Simulation summary

Crystal; Space group; Case; Functional; Result
Zr6MoRh(100) surface; I4/mmm, no. 139; 7.0 Å film; r²SCAN+D3(BJ)-ATM; E_vac − EF 3.97 eV
NbW3Ni4Ge4; Pm; -; r²SCAN; "volumetric mass density 11.92 g cm⁻³; average distance from each atom to its closest neighbor 2.425 Å; a 6.247 Å; lattice parameter b 3.628 Å; c-axis length 7.194 Å; cell angle beta (conventional cell) 90.93 deg"
Fe3Al2; Fdd2; (010) surface, 9.2 Å film; HISS; computed energy gap 0.00 eV
Fe3As(111) surface; Pm-3m, no. 221; 4.1 Å film; PBEsol; "electronic DOS in a window of about ±0.2 eV centered on the Fermi energy 0.813 states/eV per atom; max. atomic spin moment ms 2.175 μB; magnetocrystalline anisotropy energy per unit film area (positive for an easy axis) 0.855 mJ/m²; orbital moment m_orb of the most strongly magnetic element 0.048 μB"
Zr2AlSi2; -; (100)-oriented slab, about 8 Å thick (on the ordered crystal's own axes); N12-SX; electronic DOS in a window of about ±0.2 eV centered on the Fermi energy 0.347 states/eV per atom
V3Mo; Cmcm; (010) surface, 4.2 Å film; r²SCAN+SOC; surface formation energy 2.79 J/m²
TiRh6Al5(010) surface; Cmmm, no. 65; 19.0 Å film; mBEEF; electronic DOS in a window of about ±0.2 eV centered on the Fermi energy 0.408 states/eV per atom
Ir4Bi4TeS3; R3, no. 146; -; PET-OMAD-S (machine-learned potential); enthalpy of formation -0.24 eV atom⁻¹